- amorphous In-Zn-O with In:Zn = 1:5, Zn atom (bonded to 4 O at 1.94 to 2.04 Å), defect-free, quenched sample 4: HSE06 on r2SCAN geometries (remark: such values missed their lab check; a learned potential made the glass) quadrupole coupling C_Q of ⁶⁷Zn -8.9 MHz
- amorphous In-Ga-Zn-O (In:Ga:Zn = 2:1:3), Zn atom (bonded to 3 O; to 4 O without the defect; 1.48 Å from the defect) at an O vacancy (charge 0; the missing O was bonded to 1 Ga and 2 Zn; nearest metals Ga at 1.4 Å, Zn at 1.5 Å, Zn at 2.1 Å, Zn at 3.1 Å and In at 3.5 Å): LAK on r2SCAN geometries (remark: such values missed their lab check; a learned potential made the glass; the sign means little, as η is near 1) quadrupole coupling C_Q of ⁶⁷Zn -18.6 MHz
- low-density a-InGaZnO<sub>4</sub> (ρ = 5.53 g/cm³), Zn atom (neighbours O at 1.94, 1.97, 1.99 and 2.10 Å; nearest metal Zn at 2.93 Å; 3.66 Å from the defect) at interstitial H (charge +1; as a hydroxyl; nearest metals Ga at 2.3 Å, Zn at 2.3 Å, Zn at 2.7 Å, Ga at 2.8 Å and In at 3.0 Å): LAK on r2SCAN geometries (remark: such values missed their lab check; a learned potential made the glass; the sign means little, as η is near 1) quadrupole coupling C_Q of ⁶⁷Zn 21.3 MHz, field-gradient asymmetry η 0.92
- amorphous In-Ga-Zn-O (In:Ga:Zn = 2:3:1), Zn atom (bonded to 5 O at 2.03 to 2.14 Å), defect-free, quenched sample 7: HSE06 on r2SCAN geometries (remark: such values missed their lab check; a learned potential made the glass) quadrupole coupling C_Q of ⁶⁷Zn 9.6 MHz
- amorphous Ga-Zn-O with Ga:Zn = 1:5, Zn atom (bonded to 4 O at 1.90 to 2.16 Å), defect-free, quenched sample 6: HSE06 on r2SCAN geometries (remark: such values missed their lab check; a learned potential made the glass) quadrupole coupling C_Q of ⁶⁷Zn -19.9 MHz
- amorphous In-Zn-O with In:Zn = 1:2, Zn atom (with a share of the trapped electrons; neighbours O at 1.87, 1.89 and 1.89 Å; nearest metal Zn at 2.91 Å; 2.4 Å from the defect) at an O vacancy (charge 0; the missing O was bonded to 2 In and 2 Zn; nearest metals In at 1.5 Å, Zn at 1.9 Å, Zn at 2.4 Å, In at 2.5 Å and Zn at 2.9 Å): LAK on r2SCAN geometries (remark: such values missed their lab check; a learned potential made the glass; includes a lasting rearrangement of the glass) quadrupole coupling C_Q of ⁶⁷Zn 52.1 MHz, field-gradient asymmetry η 0.15
- amorphous In-Zn-O with In:Zn = 1:3, Zn atom (bonded to 4 O; 3.46 Å from the defect) at an O vacancy with one H 2.1 Å away (charge -1; as H on metal; the missing O was bonded to 2 In and 2 Zn; the metals nearest to the vacant site are Zn at 1.7 Å, In at 2.0 Å, Zn at 2.3 Å, In at 2.6 Å and Zn at 2.6 Å): LAK on r2SCAN geometries (remark: such values missed their lab check; a learned potential made the glass; it may ionize in a larger cell; metals trap two of the electrons, and in HSE06 such forms are almost never as stable as charge +1) quadrupole coupling C_Q of ⁶⁷Zn 20.6 MHz
- amorphous In-Zn oxide (In:Zn = 1:1), Zn atom (bonded to 4 O; 3.45 Å from the defect) at an O vacancy holding one H (charge +1; as H on metal; the missing O was bonded to 1 In and 2 Zn; nearest metals Zn at 1.7 Å, Zn at 1.9 Å, In at 2.2 Å, Zn at 3.3 Å and Zn at 3.5 Å): DFT-r2SCAN (remark: such values missed their lab check; a learned potential made the glass) quadrupole coupling C_Q of ⁶⁷Zn 26.0 MHz, field-gradient asymmetry η 0.71